rev-vdW-DF2 gives a two-dimensional structure of Tl5InS4 in No. 12 (2L) an ionization energy of 4.72 eV.

BEEF-vdW predicts that Ba3Ag7In2 in R-3m has an electronic density of states near the Fermi level (within about 0.4 eV) of 0.520 states/eV per atom.

r2SCAN+D3(BJ) gives a neutral Te vacancy (2-fold site) in TaPtTe5 in P21/m (28-atom cell) an electronic density of states near the Fermi level (within about 0.4 eV) of 0.326 states/eV per atom.

hybrid DFT (HSE06) gives the half-Heusler HfPtPb(1 1 0) surface (4.5 Å slab) (remark: doubtful: it includes the strain energy of another functional's geometry) a γ_surf of 1.45 J m-2.

HISS+SOC gives the In2PBi(1 1 0) surface in No. 122 (4.5 Å slab) an ionization energy of 5.19 eV.

hybrid DFT (HSE06) predicts that Zn substituting for Mg in MgCdS2 in P-4m2 (1 in 8) has an a of 4.077 Å, a lattice parameter c of 5.740 Å, a mean distance between the dopant and its 4 nearest neighbours of 2.375 Å and a volume change per atom of -0.773 %.

DFT (LDA) gives the ZrRuCoGa(1 1 0) surface in No. 216 (10.8 Å slab) an electronic density of states near the Fermi level (within about 0.2 eV) of 0.593 states/eV per atom.

MACE-MPA-0 (machine-learned potential) gives Ba2Ag6In in No. 164 a formation energy from the elements of -0.21 eV atom⁻¹.

r2SCAN+rVV10 gives the Sc2V3O8(1 0 0) surface in No. 12 (14.9 Å slab) a maximum site-projected spin moment of 1.482 Bohr magnetons.

DFT (r2SCAN) gives TaNb3Ni2Si4 in Cm a mean bond length at the Nb site for 15-fold coordination of 2.909 Å and a mean bond length at the Ta site for 15-fold coordination of 2.908 Å.

DFT-PBEsol predicts that hexagonal ZrP in P63/mmc has an electronic density of states near the Fermi level (within about 0.4 eV) of 0.294 states/eV per atom.

vdW-DF3-opt2 predicts that Pb_Bi (site 3 of 3) in ScBi3Sb2Te9 in No. 156 (1/9 substitution) has a calculated max. energy gap near EF of 0.304 eV and a calculated occupied-unoccupied gap of 0.000 eV.

optB86b-vdW gives Ca substituting for Sc in Sc2C in P-3m1 (1 in 18) an electronic density of states near the Fermi level (within about 0.4 eV) of 0.821 states/eV per atom.

BEEF-vdW gives Fe_Mn in MnAu3Cu4 in No. 51 (1/4 substitution) (remark: doubtful: it includes the strain energy of another functional's geometry) a substitution energy E_sub of 0.60 eV.

DFT-PBEsol gives Fe5Pt3PdNi in P4mm a C13 of 164.4 GPa, a C33 of 326.0 GPa, a C44 of 131.1 GPa, a maximum site-projected spin moment of 2.895 Bohr magnetons, a ν_VRH of 0.290 and a polycrystalline longitudinal sound velocity of 5.260 km s⁻¹.

MS-B86bl predicts that the orthorhombic CaPbO3(1 0 0) surface (11.8 Å slab) has an ionization energy of 6.04 eV.

r2SCAN+rVV10 predicts that CaMnF6 in C2/m (remark: doubtful: it relaxed to a cell whose proportions differ from the given one's by over 8%) has a formation energy from the elements of -3.32 eV atom⁻¹.

vdW-DF2 gives the KBa2BiO5(1 0 0) surface in No. 71 (8.6 Å slab) a calculated E_gap of 1.33 eV.

DFT (LDA) gives PtPS in No. 198 an electronic density of states near the Fermi level (within about 0.4 eV) of 0.474 states/eV per atom.

M11 gives RbKAuSb in P21/m a calculated max. energy gap near EF of 5.749 eV and a calculated occupied-unoccupied gap of 5.749 eV.

PET-OMat-S+D3(BJ) (machine-learned potential) gives neutral V_Ta in ScTaO4 in No. 10 (24-site supercell, all Δμ = 0 relative to the elemental phases) (remark: doubtful: the cell, or its vacuum, may be too small for this result) an E_f of 13.39 eV.

hybrid DFT (HSE06) gives ordered Mg0.5Zn0.5Se in No. 122 a formation energy from the elements of -1.13 eV atom⁻¹.

r2SCAN+rVV10 gives Pb substituting for Ag (8-fold site) in Rb2Ag4S3 in C2/m (12.5% Pb) a calculated max. energy gap near EF of 0.347 eV and a calculated occupied-unoccupied gap of 0.000 eV.

PBEsol+DMFT predicts that neutral V_Se (next to 1 Ag and 3 Sn) in Ag2CoSn3Se8 in No. 166 (28-atom host supercell) has a largest screened d-shell local moment in the paramagnetic phase of 0.893 Bohr magnetons and a max. instantaneous d moment of 1.579 Bohr magnetons.